Task: estimate the r2SCAN meta-GGA result for BaPdZn2Si (I4mm) (+4.5% shear strain between [110] and [001]) (remark: without LO-TO splitting).
Answer: ω_max(Γ) 271 cm^-1

Q: What does MACE-MPA-0 (machine-learned potential) give for La₄SnSe₃ (I4/mmm) (remark: without LO-TO splitting)?
A: The ω_max(Γ) is 157 cm^-1.

Task: estimate the HSE06 hybrid DFT result for MoSi2-type Au2Al (I4/mmm) (+1% biaxial strain in the (001) plane, other dimensions held) (remark: without LO-TO splitting).
Answer: ω_max(Γ) 178 cm^-1

Task: estimate the DFT (PBEsol) result for HfZn₅ (Cmmm) (remark: without LO-TO splitting).
Answer: ω_max(Γ) 200 cm^-1

Q: What does DFT (PBEsol) give for ordered ZnSe₀.₅Te₀.₅ (R3m) (remark: without LO-TO splitting)?
A: The ω_max(Γ) is 213 cm^-1.

Task: estimate the optPBE-vdW result for Ag₂HgGeS₃Te (Cm) (+1.5% biaxial strain in the (001) plane) (remark: without LO-TO splitting).
Answer: ω_max(Γ) 329 cm^-1

Task: estimate the GAM result for MgCdHg4Te6 (P3m1) (remark: without LO-TO splitting).
Answer: ω_max(Γ) 226 cm^-1

Q: What does r2SCAN+rVV10 give for In₂ZrF₆ (P3̄m1) (remark: without LO-TO splitting)?
A: The ω_max(Γ) is 571 cm^-1.